Computed values

Compound; Symmetry; Case; Method; Nearest-neighbor distance of Li at the dislocation core, charge state +1 [Å]; Löwdin charge on Li at the dislocation core in charge state +1 [e]; m_Hirshfeld(Li) at the dislocation core, q = +1 [μB]; Lowest-energy site to core center distance (q = +1) [Å]; Percentage excess in Voronoi volume, in the pristine core, at its preferred site in charge state +1 [%]
GaN; P63mc; Li on Ga's site at the threading screw (c-type) dislocation, Burgers vector [0001], line along [0001], lowest core structure found, one defect per 10.4 Å of line; r²SCAN; 1.86; 0.80; 0.01; 1.8; 7.6